compound & system & theory & remark & lowest single-hop migration barrier [eV] \\
\hline
added Be atom in a-Ru80P20 & relaxation started from the biggest holes in the network, averaged over sites & PBEsol on r2SCAN geometries & the same calculation in r2SCAN missed its lab check; a learned potential made the glass; single hops understate the barrier to diffusion & 1.23 \\